tetragonal RbCuFCl₂(100) surface (space group I4/mcm, tetragonal), 10.9 Å film | r²SCAN | mean distance to the nearest neighbour 2.320 Å | distance between the film's outermost nuclei 10.43 Å | shortest distance between two atoms 1.950 Å
TiW8 (space group I4/mmm), (110) surface, 6.7 Å film | r²SCAN | mean distance to the nearest neighbour 2.703 Å | distance between the film's outermost nuclei 4.445 Å | shortest distance between two atoms 2.692 Å
In2AlN3 (space group P-3m1), (11-20) surface, 6.3 Å film | r²SCAN | mean distance to the nearest neighbour 2.037 Å | distance between the film's outermost nuclei 4.980 Å | shortest distance between two atoms 1.851 Å
monoclinic In₃Al₂P₅(010) surface (space group Cm, monoclinic), 4.0 Å film | HSE | mean distance to the nearest neighbour 2.357 Å | distance between the film's outermost nuclei 2.586 Å | shortest distance between two atoms 2.287 Å
monoclinic Ba₂SiO₂S₂(010) surface (space group P2₁/m, monoclinic), 9.1 Å film | HSE | mean distance to the nearest neighbour 2.050 Å | distance between the film's outermost nuclei 7.967 Å | shortest distance between two atoms 1.615 Å
rhombohedral Cu₂SnCl₆ (space group R3, rhombohedral), 2D form, 2 layers | HSE06+D3 | mean distance to the nearest neighbour 2.276 Å | height between the outermost atoms 9.056 Å | mean spacing of the layers 6.131 Å
tetragonal V₃Cr₂(001) surface (space group I4/mmm, tetragonal), 14.5 Å film | r²SCAN | mean distance to the nearest neighbour 2.460 Å | distance between the film's outermost nuclei 12.78 Å | shortest distance between two atoms 2.407 Å
RuPt2Au (space group R-3m), (11-20) surface, 5.5 Å film | r²SCAN | mean distance to the nearest neighbour 2.593 Å | distance between the film's outermost nuclei 4.351 Å | shortest distance between two atoms 2.456 Å
monoclinic YNiAu(001) surface (space group P2₁/c, monoclinic), 3.4 Å film | r²SCAN | mean distance to the nearest neighbour 2.546 Å | distance between the film's outermost nuclei 2.328 Å | shortest distance between two atoms 2.348 Å
Tl2HfSe3 (space group P21/m), sheet, 1 layer | r²SCAN+rVV10 | mean distance to the nearest neighbour 2.771 Å | height between the outermost atoms 10.28 Å | lattice constant a 3.878 Å | lattice constant b 8.089 Å
trigonal TaWMo₂C₄(112̄0) surface (space group P3m1, trigonal), 7.3 Å film | r²SCAN | mean distance to the nearest neighbour 2.109 Å | distance between the film's outermost nuclei 5.848 Å | shortest distance between two atoms 2.012 Å
tetragonal Zr₂AuAg(110) surface (space group P4/mmm, tetragonal), 6.5 Å film | r²SCAN | mean distance to the nearest neighbour 2.898 Å | distance between the film's outermost nuclei 4.243 Å | shortest distance between two atoms 2.870 Å
Co (cobalt metal), (0001) thin film, about 15 Å thick, with Cu for the outermost Co | GGA-PBEsol | mean distance to the nearest neighbour 2.314 Å | height between the outermost atoms 13.56 Å | distance from a replaced site to the nearest atom of the rest of the film 2.440 Å
monoclinic Ga₂SSeTe(010) surface (space group Cm, monoclinic), 5.8 Å film | HSE | mean distance to the nearest neighbour 2.308 Å | distance between the film's outermost nuclei 6.427 Å | shortest distance between two atoms 2.180 Å
CuInSn (space group F-43m), (110) surface, 4.5 Å film | r²SCAN | mean distance to the nearest neighbour 2.663 Å | distance between the film's outermost nuclei 2.243 Å | shortest distance between two atoms 2.654 Å
hexagonal TiPdGe(112̄0) surface (space group P6̄m2, hexagonal), 4.3 Å film | r²SCAN | mean distance to the nearest neighbour 2.609 Å | distance between the film's outermost nuclei 2.408 Å | shortest distance between two atoms 2.562 Å
Cu2HfS3 (space group P21/m), (100) surface, 6.0 Å film | HSE | mean distance to the nearest neighbour 2.277 Å | distance between the film's outermost nuclei 3.755 Å | shortest distance between two atoms 2.225 Å
tetragonal Ti₄WRu₃(110) surface (space group P4/mmm, tetragonal), 6.5 Å film | r²SCAN | mean distance to the nearest neighbour 2.598 Å | distance between the film's outermost nuclei 4.450 Å | shortest distance between two atoms 2.530 Å
tetragonal Co₄NiAl₅(101) surface (space group P4/mmm, tetragonal), 11.0 Å film | GGA-PBEsol | mean distance to the nearest neighbour 2.419 Å | distance between the film's outermost nuclei 10.49 Å | shortest distance between two atoms 2.377 Å
rhombohedral AgAlSe₂ (silver aluminum diselenide) (space group R3̄m, rhombohedral), (101̄0) surface plane, 6.4 Å film | r²SCAN | mean distance to the nearest neighbour 2.432 Å | distance between the film's outermost nuclei 6.025 Å | shortest distance between two atoms 2.308 Å
ZrSnSSe3 (space group Pm), sheet, 2 layers | HSE06+D3 | mean distance to the nearest neighbour 2.614 Å | height between the outermost atoms 9.573 Å | mean spacing of the layers 6.355 Å
monoclinic CsTlTeSe₂(001) surface (space group C2/m, monoclinic), 9.0 Å film | r²SCAN | mean distance to the nearest neighbour 2.916 Å | distance between the film's outermost nuclei 8.646 Å | shortest distance between two atoms 2.581 Å
PtPdTe3Se (space group P3m1), sheet, 2 layers | r²SCAN+D3(BJ) | mean distance to the nearest neighbour 2.652 Å | height between the outermost atoms 18.09 Å | mean spacing of the layers 10.18 Å
tetragonal Mg₅La₄Y(101) surface (space group P4/mmm, tetragonal), 11.4 Å film | r²SCAN | mean distance to the nearest neighbour 3.364 Å | distance between the film's outermost nuclei 10.42 Å | shortest distance between two atoms 3.249 Å
orthorhombic InCrO₃(100) surface (space group Pnma, orthorhombic), 8.0 Å film | HSE (remark: not the ground state) | mean distance to the nearest neighbour 1.962 Å | distance between the film's outermost nuclei 7.057 Å | shortest distance between two atoms 1.856 Å
tetragonal BaPtZn₃(100) surface (space group I4mm, tetragonal), 4.4 Å film | GGA-PBEsol | mean distance to the nearest neighbour 2.619 Å | distance between the film's outermost nuclei 3.532 Å | shortest distance between two atoms 2.457 Å
hexagonal Cr₄AuGeC₂(112̄0) surface (space group P6̄m2, hexagonal), 5.8 Å film | GGA-PBEsol | mean distance to the nearest neighbour 2.069 Å | distance between the film's outermost nuclei 4.366 Å | shortest distance between two atoms 1.875 Å
tetragonal Zr₄CoAg(101) surface (space group P4/mcc, tetragonal), 6.2 Å film | r²SCAN | mean distance to the nearest neighbour 2.591 Å | distance between the film's outermost nuclei 4.909 Å | shortest distance between two atoms 2.374 Å
hexagonal In₂Se (diindium selenide) (space group P6₃/mmc, hexagonal), (0001) surface plane, 16.9 Å film | r²SCAN | mean distance to the nearest neighbour 2.976 Å | distance between the film's outermost nuclei 14.90 Å | shortest distance between two atoms 2.964 Å
hexagonal HfPdNiAl(112̄0) surface (space group P6̄m2, hexagonal), 10.4 Å film | r²SCAN | mean distance to the nearest neighbour 2.511 Å | distance between the film's outermost nuclei 8.370 Å | shortest distance between two atoms 2.405 Å
tetragonal Ca₃Cu₂O₄Br₂ (space group I4/mmm, tetragonal), 2D form, 1 layer | r²SCAN+D3(BJ) | mean distance to the nearest neighbour 2.263 Å | height between the outermost atoms 9.080 Å | lattice constant a 3.826 Å
monoclinic BaNi₃P₂(100) surface (space group C2/m, monoclinic), 19.8 Å film | r²SCAN | mean distance to the nearest neighbour 2.361 Å | distance between the film's outermost nuclei 18.06 Å | shortest distance between two atoms 2.145 Å